Calculations on ordered GaP0.25As0.75 (Amm2, orthorhombic) with r2SCAN yield a bulk modulus B0 of 76 GPa.
With PBEsol, we obtain for ZnTaNi2 intermetallic (P4/mmm, tetragonal) (remark: without LO-TO splitting) a maximum zone-center phonon frequency (no LO-TO splitting) of 249 cm⁻¹.
With LDA+U, we obtain for CaPbZn2O2S2 (P3m1, trigonal) a V/N of 17.3 Å3/atom.
With PBEsol, we obtain for Pb4Sn3S6Se (Cm, monoclinic) (under 4 GPa) a computed electronic band gap of 0.00 eV.
Calculations on SrMg2Hg6 intermetallic (Immm, orthorhombic) (biaxial ε∥ = +2.4%, (001) plane) with HSE06 (remark: doubtful) yield an E_strain of 4.994 meV/atom.
Calculations on TaZn2 intermetallic (Fd-3m, cubic) with r²SCAN+rVV10 yield a V/N of 14.4 Å3/atom.
With evGW0@PBEsol, we obtain for Cu2ZnCdGa2S6 (P1, triclinic) (biaxial ε∥ = -1.2%, (001) plane) a computed electronic band gap of 1.35 eV.
Calculations on BaSrBi4O8 (Cm) with MACE-MPA-0+D3(BJ) (machine-learned potential) yield a V/N of 19.1 Å3/atom.
With r2SCAN, we obtain for Al5NPAs3 (R3m, rhombohedral) an enthalpy of formation of -0.59 eV/atom.
Calculations on HfMnAu6 (C2/m) (+2.4% uniaxial strain along [010]) with PBEsol yield an a-axis lattice constant of 8.842 Å, a cell length b of 4.238 Å, a cell parameter along the c axis of 8.262 Å, a calculated density of 17.21 g/cm³, a mean distance to the closest neighbouring atom of 2.816 Å and a minimum first-shell coordination distance d_min of Hf of 2.859 Å.
With r2SCAN, we obtain for Y2PdMn3Ga4 intermetallic (P-4m2, tetragonal) a density of electronic states g(E) within roughly 0.2 eV on either side of the Fermi level of 0.531 states/eV per atom, a near-EF spin polarization of -3.49 %, a GH of 27.35 GPa, a polycrystalline Young's modulus (Hill) of 74.21 GPa, a second-order elastic constant C11 of 116.2 GPa and a second-order elastic constant C12 of 55.78 GPa.
With r²SCAN+D3(BJ), we obtain for C14H14N4S4 (P-1) a V/N of 10.8 Å3/atom.
Calculations on ZnY2Pd3 intermetallic (P4/mmm, tetragonal) (biaxial ε∥ = -2%, (001) plane) with LAK yield a computed electronic band gap of 0.00 eV.
With r²SCAN+rVV10, we obtain for ordered Ta0.5Nb0.5Zn3 (P4/mmm, tetragonal) a density of electronic states g(E) within roughly 0.2 eV on either side of the Fermi level of 0.317 states/eV per atom.
With HSE06, we obtain for InGaS2Se (Cm) a V/N of 25.5 Å3/atom.
With r²SCAN+D3(BJ), we obtain for TeO3 (Ama2, orthorhombic) (remark: doubtful) a direction-averaged hole mass mh (harmonic mean) of 2.562 m_0.
Calculations on ordered Sn0.125Ge0.8125Si0.0625 (P3m1, trigonal) (shear strain of +5.4% between the [0001] and [11-20] directions) with PET-OMAD-S (machine-learned potential) yield an E_strain of 6.316 meV/atom and a shearing stress (τ) of 1.535 GPa.
Calculations on CoSbSe4 (C2/m, monoclinic) with PBEsol+DMFT yield a maximum dynamically screened moment of a d shell in the paramagnetic state of 0.082 Bohr magnetons, a largest unscreened (instantaneous) d-shell local moment of 1.383 Bohr magnetons and a quasiparticle mass enhancement of 1.124.
Calculations on TaNb2Mo8 intermetallic (C2/m, monoclinic) with r²SCAN+SOC yield a density of electronic states g(E) within roughly 0.4 eV on either side of the Fermi level of 0.491 states/eV per atom.
With MS2, we obtain for strontium calcium magnesium selenide (SrCa4MgSe6) (C2/m, monoclinic) (remark: doubtful) an average electron effective mass of 0.41 m_0.
Calculations on lutetium scandium cobalt oxide (Lu4Sc2CoO12) (P1, triclinic) with PBEsol yield a computed electronic band gap of 0.00 eV.
With r²SCAN+D3(BJ), we obtain for C4O2S4 (P21/c) (at 1.5 GPa) an average electron effective mass of 2.93 m_0.
Calculations on zirconium tantalum nitride (Zr3Ta5N6) (C2/m, monoclinic) (lattice fixed to that of Ta5Nb3N6) with r2SCAN yield a mean distance to the closest neighbouring atom of 2.148 Å and a Zr-site bond length averaged over the 4 nearest neighbours of 2.185 Å.
With r2SCAN, we obtain for YHfPt2 intermetallic (P4/mmm, tetragonal) an a-axis lattice constant of 3.318 Å, a cell parameter along the c axis of 7.185 Å, a calculated density of 13.81 g/cm³ and a mean distance to the closest neighbouring atom of 2.877 Å.